free-standing (001) slab of monoclinic (P21/c) Hf0.5Zr0.5O2 with 6 cation layers, Hf and Zr planes interleaved one by one, 2×1 periodic cell, both faces bare by HSE06 on r2SCAN+rVV10 geometries (remark: this method missed its lab check; the k-mesh can miss a band edge) -> ionisation energy from the bulk band edge (face with the higher vacuum level) 9.03 eV, ionization energy (IE) from the bulk VBM to the lower of the two faces' vacuum levels 8.50 eV
freestanding (010)-oriented ZrO2 thin film 6 cation layers thick, cut from the ferroelectric orthorhombic Pca2_1 phase, polar c axis, coverage of 2 HCl per 27 Å² on each face by r2SCAN+rVV10 (remark: not checked against measurements; sensitive to the arrangement of H; the k-mesh can miss a band edge) -> ionization energy averaged over both surfaces 8.09 eV, average electron affinity (EA) of the top and bottom surfaces 4.33 eV, theoretical bandgap (counting any surface states) 3.76 eV
nonpolar o-phase (Pbcn) HfO2 (100) film with 5 layers of metal ions and vacuum on both sides, indexing cell: 4.9 × 5.7 × 5.2 Å, adsorbates: none by r2SCAN+rVV10 (remark: the same calculation in HSE06 missed its lab check; the k-mesh can miss a band edge) -> bulk-referenced ionization potential (average of the two surfaces) 8.15 eV